First-principles data

Q: What does RPBE on rescaled r²SCAN geometries give for fluorine at an interstitial site (Fᵢ) in TiTaN₂ (I4₁/amd) (in 1 bar HF + 1 bar H₂, provided no compound precipitates) (remark: not checked against measurements; the real crystal is probably full of vacancies, unlike this ideal one)?
A: The log10 of the fluorine solubility (atoms per host atom) at 100 °C is -65.3, the log10 of the fluorine solubility (atoms per host atom) at 400 °C is -38.1 and the log10 of the fluorine solubility (atoms per host atom) at 800 °C is -25.4.

Q: What does r²SCAN+rVV10 on rescaled r²SCAN geometries give for fluorine at an interstitial site (Fᵢ) in WSi₂ (I4/mmm) (1 bar F₂ atmosphere, in the absence of compound formation) (remark: not checked against measurements)?
A: The log10 of the fluorine solubility (atoms per host atom) at 100 °C is -42.7, the log10 of the fluorine solubility (atoms per host atom) at 400 °C is -25.5 and the log10 of the fluorine solubility (atoms per host atom) at 800 °C is -17.4.

Q: What does DFT (r2SCAN) give for interstitial F in Ta2C (P-3m1) (under 1 bar of F2, if no compound forms) (remark: not checked against measurements; beyond the dilute limit, so only a formal value)?
A: The log10 of the fluorine solubility (atoms per host atom) at 100 °C is 7.7, the log10 of the fluorine solubility (atoms per host atom) at 400 °C is 2.0 and the log10 of the fluorine solubility (atoms per host atom) at 800 °C is -0.6.

Task: estimate the DFT (r2SCAN) result for fluorine at an interstitial site (Fᵢ) in Au (Fm3̄m) (1 bar F₂ atmosphere, in the absence of compound formation) (remark: not checked against measurements).
Answer: log10 of the fluorine solubility (atoms per host atom) at 400 °C -2.4 and log10 of the fluorine solubility (atoms per host atom) at 800 °C -2.8

Task: estimate the RPBE on rescaled r²SCAN geometries result for fluorine at an interstitial site (Fᵢ) in ZrC (Fm3̄m) (kick-out configuration with F on the C site, in equilibrium with 1 bar F₂, provided no compound precipitates) (remark: not checked against measurements; beyond the dilute limit, so only a formal value).
Answer: log10 of the fluorine solubility (atoms per host atom) at 100 °C 1.8, log10 of the fluorine solubility (atoms per host atom) at 400 °C -0.4 and log10 of the fluorine solubility (atoms per host atom) at 800 °C -1.3

Q: What does PBEsol on rescaled r²SCAN geometries give for fluorine at an interstitial site (Fᵢ) in WC (P6̄m2) (in 1 bar HF + 1 bar H₂, provided no compound precipitates) (remark: not checked against measurements)?
A: The log10 of the fluorine solubility (atoms per host atom) at 100 °C is -80.0, the log10 of the fluorine solubility (atoms per host atom) at 400 °C is -46.8 and the log10 of the fluorine solubility (atoms per host atom) at 800 °C is -31.4.